Relaxed structures from a DFT study of these cases:
- MoO2Cl2 adsorbed on a full inhibitor layer of aniline (bound by aniline → C6H6N* + H*; 4.5 per nm²) on bare C54-TiSi2(001)
- the reaction MoO2Cl2 → MoO2Cl* + Cl* at a full inhibitor layer of aniline (bound by aniline → C6H6N* + H*; 4.5 per nm²) on bare C54-TiSi2(001)
- the reaction [C6H6N]* + MoO2Cl2 → Cl* + [C6H6N]MoO2Cl* at a full inhibitor layer of aniline (bound by aniline → C6H6N* + H*; 4.5 per nm²) on bare C54-TiSi2(001)
- the reaction MoO2Cl2 → MoOCl2* + O* at a full inhibitor layer of aniline (bound by aniline → C6H6N* + H*; 4.5 per nm²) on bare C54-TiSi2(001)
- MoO2Cl2 adsorbed on a full inhibitor layer of aniline (bound by aniline → C6H6N* + H*; 4.5 per nm²), less one molecule per cell, on bare C54-TiSi2(001)

They can include metastable forms and reference structures, such as a clean host or a free molecule. Learned potentials proposed many of the starting structures, and made any amorphous part.

A slab (C36H42N6Si64Ti32), relaxed in r2SCAN+rVV10 with the first 48 atoms held:
180
Lattice="12.5473 0 0 -1.763 12.492 0 0 0 27.5" pbc="T T F"
Si 4.962 0.254 6
Ti 2.242 0.781 6
Si 12.07 1.307 6
Si 9.447 1.816 6
Ti 6.727 2.342 6
Si 4.008 2.869 6
Si 1.384 3.377 6
Ti 11.212 3.904 6
Si 8.493 4.43 6
Si 5.869 4.939 6
Ti 3.15 5.465 6
Si 0.43 5.992 6
Si 10.354 6.5 6
Ti 7.634 7.027 6
Si 4.915 7.553 6
Si 2.292 8.062 6
Ti -0.428 8.588 6
Si 9.4 9.115 6
Si 6.776 9.623 6
Ti 4.057 10.15 6
Si 1.338 10.676 6
Si -1.286 11.184 6
Ti 8.542 11.711 6
Si 5.822 12.238 6
Ti 0 0 8.127
Si 9.828 0.527 8.127
Si 7.204 1.035 8.127
Ti 4.485 1.562 8.127
Si 1.765 2.088 8.127
Si 11.689 2.596 8.127
Ti 8.97 3.123 8.127
Si 6.25 3.65 8.127
Si 3.627 4.158 8.127
Ti 0.907 4.684 8.127
Si 10.735 5.211 8.127
Si 8.112 5.719 8.127
Ti 5.392 6.246 8.127
Si 2.673 6.773 8.127
Si 0.049 7.281 8.127
Ti 9.877 7.808 8.127
Si 7.158 8.334 8.127
Si 4.534 8.842 8.127
Ti 1.815 9.369 8.127
Si -0.905 9.896 8.127
Si 9.019 10.404 8.127
Ti 6.299 10.931 8.127
Si 3.58 11.457 8.127
Si 0.956 11.965 8.127
Si 5.424 2.586 10.236
Si 3.608 0.494 10.259
Si 0.968 1.039 10.268
Ti 10.793 1.542 10.326
Si 8.094 2.047 10.276
Ti 2.707 3.148 10.343
Si 0.014 3.65 10.288
Si 9.873 4.169 10.279
Ti 7.174 4.688 10.295
Si 4.416 5.226 10.284
Si 1.817 5.734 10.319
Ti 11.656 6.267 10.254
Si 8.933 6.752 10.285
Si 6.296 7.299 10.289
Ti 3.585 7.802 10.256
Si 0.901 8.307 10.265
Si 10.784 8.855 10.262
Ti 8.086 9.349 10.263
Si 5.402 9.844 10.258
Si 2.72 10.42 10.264
Ti 0.03 10.934 10.325
Si 9.821 11.458 10.292
Si 7.232 11.984 10.265
Ti 4.535 12.473 10.28
Si 5.785 1.411 12.307
Si 3.192 1.651 12.313
Si 7.714 3.254 12.316
Si -0.593 4.923 12.284
Si 3.177 9.23 12.306
Si 0.587 9.51 12.32
Si 7.593 10.741 12.309
Si 5.05 11.046 12.305
Si 10.257 2.947 12.358
Ti 5.038 3.872 12.408
Si 6.621 5.976 12.424
Si 4.088 6.485 12.352
Si 11.151 7.673 12.355
Si 8.576 7.985 12.356
Ti 10.264 10.132 12.417
Si 11.367 0.213 12.504
Ti 0.452 2.318 12.451
Si -0.327 12.3 12.483
Ti 8.529 0.74 12.593
Ti 9.36 5.443 12.588
Ti 1.318 7.008 12.628
Ti 5.823 8.54 12.611
Ti 2.378 11.681 12.592
Si 2.537 4.365 12.709
H 0.195 5.621 13.443
H 6.134 4.887 13.607
H 10.012 11.537 13.639
H 11.833 1.295 13.667
H 3.809 3.997 13.75
H -0.338 11.877 13.929
N 1.446 3.601 14.053
H 0.804 4.335 14.349
N 9.242 5.422 14.541
N 2.506 11.704 14.541
N 8.563 0.552 14.557
N 1.627 7.239 14.563
H 2.494 7.773 14.641
N 5.793 8.742 14.579
H 5.872 9.748 14.728
H 7.5 12.318 14.714
H 3.224 12.404 14.746
H 8.729 6.275 14.772
H 10.867 3.32 14.875
H 0.407 10.065 14.929
H 1.145 1.103 15
H 6.747 2.46 15.015
H 5.656 6.117 15.067
C 1.975 3.062 15.292
H -0.739 6.182 15.303
C 1.69 1.756 15.67
C 9.425 4.69 15.704
C 2.068 11.177 15.742
C 7.96 0.843 15.762
C 10.296 3.593 15.755
C 1.218 6.924 15.845
C 5.623 8.14 15.808
C 0.931 10.358 15.833
C 6.998 1.86 15.882
H 2.876 4.923 15.884
C 5.577 6.744 15.946
C -0.032 6.343 16.111
C 2.655 3.903 16.172
H 3.028 7.672 16.743
H 7.281 11.823 16.849
C 8.29 0.111 16.92
C 2.065 1.292 16.926
H 11.153 2.038 16.942
C 10.463 2.875 16.928
C 8.748 5.054 16.881
H 8.08 5.908 16.862
C 2.074 7.19 16.93
H 5.491 10.003 16.886
C 2.745 11.498 16.931
H 3.631 12.12 16.877
C 5.496 8.921 16.974
C 6.397 2.12 17.103
H -0.41 9.291 17.11
C 0.466 9.929 17.066
H 1.841 0.27 17.207
H 5.647 2.898 17.161
C 5.449 6.162 17.197
H 5.446 5.081 17.271
C 2.999 3.446 17.436
C -0.385 6.012 17.411
H 11.195 5.566 17.599
C 2.712 2.139 17.815
C 8.915 4.327 18.048
C 7.684 0.381 18.136
C 9.772 3.231 18.082
H 3.482 4.126 18.128
C 6.729 1.387 18.239
C 1.712 6.852 18.22
C 5.359 8.328 18.218
C 1.126 10.283 18.239
C 2.281 11.056 18.158
C 5.347 6.941 18.344
C 0.482 6.254 18.471
H 2.99 1.779 18.798
H 8.369 4.621 18.937
H 9.9 2.662 18.994
H 2.396 7.07 19.033
H 6.2 12.293 19.009
H 5.257 8.957 19.096
H 2.824 11.328 19.057
H 6.249 1.599 19.187
H 0.759 9.935 19.196
H 5.25 6.477 19.319
H 0.194 5.985 19.481
